With RPBE ΔSCF on r2SCAN+rVV10 geometries, we obtain for a surface Rh atom (bonded to 9 Rh, and to 2 C of the adsorbate; 0.2 Å above the adsorbate-free surface's top heavy atom; one of 2 alike) beside intact adsorbed pyrrole on clean (111) surface of rhodium (adsorption density 1.01 nm⁻²) (remark: its lab check passed, but had no case like this) a Rh 3d5/2 binding energy (referenced to the Fermi level, calibrated to one measured line) of 307.24 eV and a ΔE_B(Rh 3d5/2) relative to the substrate line of 0.02 eV.